| Formula | System | Functional | Remark | Result |
|---|---|---|---|---|
| Ta2O5 glass | reaction Ta-O + HF → Ta-F + H-O of one molecule with one Ta-O bond, minimum over the sampled bonds of this type | r²SCAN+rVV10 | barely checked against measurements; a learned potential made the glass; probably about 0.2 eV too low, to judge by coupled cluster on molecules; the search is unsure in glasses with a metal; the molecule may have easier ways to react; the attacked bond doesn't fully break | energy of the transition state with respect to the separated reactants (free molecule and glass) -0.42 eV |
| amorphous InGaZnO4 of low density (4.75 g/cm³) | - | r²SCAN | a learned potential made the glass | share of linked metal-oxygen polyhedra that share a corner 82 %; share of linked metal-oxygen polyhedra that share an edge 18 %; share of linked metal-oxygen polyhedra that share a face 0 % |